DFT results

We ran r2SCAN on Pb5S2SeTe2(010) surface (Imm2) (6.2 Å film) and found that its ionization potential is 4.57 eV. When LiLuTe2(11-20) surface (R-3m) (14.7 Å film) is calculated with r2SCAN, the theoretical minimum direct band gap is 1.453 eV. When the (010) surface of CsBr3 (caesium tribromide) (Pnma) (13.1 Å film) is calculated with HSE06, the theoretical band gap Eg is 3.46 eV. When W3Mo3Cr2N8 (P3m1) is calculated with MACE-MPA-0 (machine-learned potential), the G_VRH is 199.2 GPa, the Young's modulus (Voigt–Reuss–Hill average) is 517.8 GPa, the c11 is 680.7 GPa, the c12 is 319.8 GPa, the c13 is 260.0 GPa and the c33 is 846.9 GPa. When Ta2MoPt (P4/mmm) is calculated with HSEsol, the DOS near EF (about ±0.4 eV) is 0.621 states/eV per atom. We ran HISS+SOC on a two-dimensional crystal of ZrSn2S6 (P-31m) (3 layers) (remark: doubtful) and found that its directional harmonic mean hole mass ⟨1/mh*⟩⁻¹ is 0.556 m₀. We ran AM05 on Sc3Si5 (P1) and found that its DOS near EF (about ±0.4 eV) is 0.319 states/eV per atom. When a neutral missing selenium atom (v_Se) in TaSnS3Se (P3m1) (24-atom cell, from the pure elements) is calculated with rVV10, the E_f is 2.28 eV. When Ca4SO3Cl4 (C2) is calculated with optB88-vdW (remark: doubtful: it includes the strain energy of another functional's geometry), the CaOCl–CaSCl mixing energy (C2/m endmembers as reference) is 16.23 meV atom⁻¹. We ran rVV10 on a two-dimensional crystal of InSb3STe5 (Cm) (2 layers) (remark: doubtful) and found that its CBM depth below vacuum is 4.98 eV. We ran SCAN+rVV10 on V2FePt5 (Cmmm) (remark: doubtful) and found that its magnetization M is 0.13 Bohr magnetons per atom. When the (100) surface of Ta6CrRu (I4/mmm) (11.2 Å film) is calculated with MACE-MPA-0 (machine-learned potential), the surface energy γ is 2.42 J m⁻².